{"formula": "tetragonal aluminum monoxycarbide", "sg": "I-42d, #122", "xc": "HSE06", "theoretical energy band gap [eV]": 2.8}
{"formula": "hexagonal lithium sulfide(11-20) slab", "sg": "P63/mmc, #194", "case": "7.8-Å-thick slab", "xc": "LAK", "CBM depth below vacuum [eV]": 1.6}
{"formula": "monoclinic BaAg2SiS2Te2", "sg": "C2, #5", "xc": "r2SCAN+SOC", "effective mass of electrons [m₀]": 0.49}
{"formula": "tetragonal Sr4CaTe5", "sg": "I4/mmm, #139", "case": "neutral tellurium interstitial (Te_i), 30-atom cell, chemical potentials of the pure elements", "xc": "AM05", "remark": "doubtful: it includes the strain energy of another functional's geometry", "defect formation enthalpy ΔHf [eV]": 1.6}
{"formula": "orthorhombic Pb3CdSeTe3", "sg": "Amm2, #38", "xc": "EV93", "directionally averaged hole effective mass (harmonic mean) [m₀]": 0.159}
{"formula": "rhombohedral Ag2CuAl2", "sg": "R3m, #160", "case": "neutral copper monovacancy (V_Cu), 35-atom cell, chemical potentials of the pure elements", "xc": "PET-OMat-S (machine-learned potential)", "defect formation enthalpy ΔHf [eV]": 0.8}
{"formula": "tetragonal TiRu5Al4(110) slab", "sg": "P4/mmm, #123", "case": "6.4-Å-thick slab", "xc": "PBEsol", "electronic density of states near the Fermi level (within about 0.2 eV) [states/eV per atom]": 1.091}
{"formula": "tetragonal YNpSb2", "sg": "P4/mmm, #123", "case": "zirconium at the neptunium position (Zr_Np), sublattice concentration 1/8", "xc": "MACE-MPA-0 (machine-learned potential)", "substitutional energy [eV]": -0.8}
{"formula": "AuBi2As", "case": "(11-20)-oriented film, film thickness ~10 Å, plane indexed on the ordered lattice, Cu replacing the outermost Au atoms", "xc": "r2SCAN", "remark": "doubtful", "electronic density of states near the Fermi level (within about 0.2 eV) [states/eV per atom]": 0.373}
{"formula": "monoclinic H4MnO2Br2", "sg": "C2/m, #12", "xc": "PBEsol+DMFT", "remark": "not the ground state", "largest screened d-shell local moment in the paramagnetic phase [μ_B]": 4.865, "largest unscreened (instantaneous) d-shell local moment [μ_B]": 4.878}
{"formula": "Cr3Ir", "sg": "Pm-3n", "case": "Sn substituting for Ir, 12.5% Sn", "xc": "PBEsol", "electronic density of states near the Fermi level (within about 0.4 eV) [states/eV per atom]": 1.267}
{"formula": "tetragonal La2ZrRh4Sb3", "sg": "P-4m2, #115", "xc": "HISS", "electronic density of states near the Fermi level (within about 0.4 eV) [states/eV per atom]": 0.430}
{"formula": "Ti2NbSb", "case": "(110) film, about 10 Å thick (on the ordered crystal's own axes), with As for the outermost Sb", "xc": "PBEsol", "electronic density of states near the Fermi level (within about 0.2 eV) [states/eV per atom]": 1.046}
{"formula": "tetragonal FeCo2S4", "sg": "I41/amd, #141", "case": "neutral cobalt monovacancy (V_Co), 28-atom cell, chemical potentials of the pure elements", "xc": "r2SCAN", "defect formation enthalpy ΔHf [eV]": 1.7}
{"formula": "Ga6PAs5", "sg": "C2", "case": "(100) surface, 6.0 Å film", "xc": "LDA", "CBM depth below vacuum [eV]": 4.9}
{"formula": "tetragonal Pd2AuGa2(100) slab", "sg": "P4/mbm, #127", "case": "7.1-Å-thick slab", "xc": "r2SCAN", "work function φ [eV]": 4.7}
{"formula": "trigonal Al2BPAs2(11-20) slab", "sg": "P3m1, #156", "case": "3.7-Å-thick slab", "xc": "HISS+SOC", "CBM depth below vacuum [eV]": 4.2}
{"formula": "Fe4Al3B2", "sg": "P4/mmm", "case": "Sn substituting for Al (next to 2 Al, 4 B and 8 Fe), 1 in 12", "xc": "HSE06", "remark": "doubtful: it includes the strain energy of another functional's geometry", "substitutional energy [eV]": 3.8}
{"formula": "orthorhombic AuAl(010) slab", "sg": "Pnma, #62", "case": "7.0-Å-thick slab", "xc": "LDA+SOC", "E_surf [J m⁻²]": 1.5}
{"formula": "hexagonal SrRh6Sn3As", "sg": "P-6m2, #187", "case": "neutral tin monovacancy (V_Sn), 33-atom supercell", "xc": "r2SCAN", "mean outward displacement of first-shell atoms from the defect site [Å]": 0.032, "maximum displacement of a host atom from its unrelaxed position [Å]": 0.286}
{"formula": "orthorhombic CdZn4S3Te2(010) slab", "sg": "Imm2, #44", "case": "8.1-Å-thick slab", "xc": "HISS+SOC", "CBM depth below vacuum [eV]": 3.4}
{"formula": "tetragonal rubidium uranate", "sg": "I4/mmm, #139", "case": "neutral rubidium monovacancy (V_Rb), 35-atom cell, chemical potentials of the pure elements", "xc": "r2SCAN", "remark": "doubtful: it includes the strain energy of another functional's geometry", "defect formation enthalpy ΔHf [eV]": 4.3}
{"formula": "tetragonal Na2TlPS4", "sg": "I-42m, #121", "xc": "r2SCAN", "remark": "doubtful", "directionally averaged hole effective mass (harmonic mean) [m₀]": 0.780}
{"formula": "monoclinic Y6AuAg5(001) slab", "sg": "P2/m, #10", "case": "15.2-Å-thick slab", "xc": "BEEF-vdW", "electronic density of states near the Fermi level (within about 0.2 eV) [states/eV per atom]": 0.882}
{"formula": "tetragonal Ag9ZnIn2", "sg": "P4/mmm, #123", "case": "gold at the indium position (Au_In), sublattice concentration 1/4", "xc": "HISS", "electronic density of states near the Fermi level (within about 0.4 eV) [states/eV per atom]": 0.234}
{"formula": "triclinic ferric arsenate", "sg": "P-1, #2", "case": "neutral oxygen monovacancy (V_O) (site 2 of 4), 36-atom supercell", "xc": "DD-r2SCANH", "theoretical largest Eg near the Fermi energy [eV]": 3.394, "theoretical E_LUMO − E_HOMO [eV]": 3.394, "cell spin magnetic moment [μ_B]": 0.000, "maximum spin magnetic moment on a single atom [μ_B]": 4.133}
{"formula": "double perovskite calcium magnesium tungstate(010) slab", "case": "11.1-Å-thick slab", "xc": "HISS+SOC", "theoretical energy band gap [eV]": 4.3}
{"formula": "cubic Cu4SnSb", "sg": "F-43m, #216", "case": "arsenic at the tin position (As_Sn), sublattice concentration 1/4", "xc": "PET-OMat-S (machine-learned potential)", "substitutional energy [eV]": 0.3}
{"formula": "orthorhombic Nb8Fe(001) slab", "sg": "Fmmm, #69", "case": "6.8-Å-thick slab", "xc": "r2SCAN", "remark": "doubtful: it includes the strain energy of another functional's geometry", "E_surf [J m⁻²]": 2.3}
{"formula": "triclinic Nb2W2S7Te", "sg": "P1, #1", "case": "neutral sulfur monovacancy (V_S) (site 1 of 7), 24-atom supercell", "xc": "HSE06+D3(BJ)", "electronic density of states near the Fermi level (within about 0.4 eV) [states/eV per atom]": 0.230}
{"formula": "orthorhombic V9Cu(010) slab", "sg": "Cmmm, #65", "case": "5.9-Å-thick slab", "xc": "HSE06", "work function φ [eV]": 4.7}
{"formula": "Mg2TiIn3S8", "sg": "R-3m", "case": "neutral S vacancy (next to 3 In and 1 Mg), 28-atom cell", "xc": "HSEsol", "remark": "doubtful", "theoretical largest Eg near the Fermi energy [eV]": 1.453}